Computed values

rev-vdW-DF2 predicts that gaseous Pt(C8H5F3NO)2 (C8H5F3NO has SMILES [O-]C(=Cc1ccccn1)C(F)(F)F) (from the crystal with space group P-1, 2 formula units per primitive cell) has a dipole moment of 0.70 D, a mean Pt-O bond length of 1.996 Å and a mean Pt-N bond length of 2.045 Å.

ωB97M-V without VV10//ωB97X-D3(BJ) gives gaseous Se(OH)(OiPr) (name: hydroxo(isopropoxo)selenium) a dipole moment of 0.57 D.

ωB97X-D3(BJ) predicts that gaseous Co(SiHCl2)(CO)3 has a dipole moment of 0.74 D.

scalar-relativistic r²SCAN gives the germanium–lanthanum neutral-atom pair in isolation (lowest-lying state found, taken as positive with the positive pole at La) a dipole moment (0.3 Å apart) of -0.14 D, a dipole moment (0.35 Å apart) of -0.76 D, a dipole moment (0.4 Å apart) of 0.54 D, a dipole moment (0.45 Å apart) of -1.09 D, a dipole moment (0.5 Å apart) of -2.03 D and a dipole moment (0.6 Å apart) of 2.48 D.

scalar-relativistic r²SCAN gives the oxygen–vanadium neutral-atom pair in isolation (lowest-lying state found, taken as positive with the positive pole at V) a dipole moment (0.4 Å apart) of 0.35 D, a dipole moment (0.45 Å apart) of -0.02 D, a dipole moment (0.5 Å apart) of -0.62 D, a dipole moment (0.6 Å apart) of -1.66 D, a dipole moment (0.7 Å apart) of -2.90 D and a dipole moment (0.8 Å apart) of -3.31 D.

ωB97M-V without VV10//ωB97X-D3(BJ) gives gaseous HfH3 (name: hafnium trihydride) a dipole moment of 0.63 D.

scalar-relativistic r²SCAN predicts that the neon–copper neutral-atom pair in isolation (lowest-lying state found, taken as positive with the positive pole at Cu) has a dipole moment (1.6 Å apart) of -2.65 D, a dipole moment (1.8 Å apart) of -2.16 D, a dipole moment (2 Å apart) of -1.70 D, a dipole moment (2.2 Å apart) of -1.29 D, a dipole moment (2.4 Å apart) of -0.94 D and a dipole moment (2.6 Å apart) of -0.67 D.

ωB97M-V without VV10//ωB97X-D3(BJ) gives gaseous CaI2 (name: calcium diiodide) a dipole moment of 0.00 D.

PBE0-D3(BJ) gives gaseous [InMe2(OAc)]2 a dipole moment of 1.75 D, a HOMO energy of -7.32 eV, a calculated HOMO-LUMO gap of 6.78 eV, a zero-point energy of 645.9 kJ/mol, a standard entropy at 298 K of 698 J/(mol K) and a harmonic wavenumber of the strongest infrared band of 1633 cm-1.

PBE0-D3(BJ) predicts that gaseous InCl2(NEt2) has a dipole moment of 3.69 D, a HOMO energy of -6.68 eV, a calculated HOMO-LUMO gap of 4.75 eV, a zero-point energy of 369.0 kJ/mol, a standard entropy at 298 K of 469 J/(mol K) and a harmonic wavenumber of the strongest infrared band of 3000 cm-1.

PBE0-D3(BJ) predicts that gaseous Co(iPr-dad)2 (iPr-dad: 1,4-diisopropyl-1,4-diazabutadiene) has a dipole moment of 0.07 D, a HOMO energy of -4.44 eV, a calculated HOMO-LUMO gap of 2.96 eV, a zero-point energy of 1227.5 kJ/mol and a standard entropy at 298 K of 701 J/(mol K).

PBE0-D3(BJ) gives gaseous MoCl5 a dipole moment of 0.82 D, a HOMO energy of -7.73 eV, a calculated HOMO-LUMO gap of 2.44 eV, a zero-point energy of 17.7 kJ/mol and a standard entropy at 298 K of 401 J/(mol K).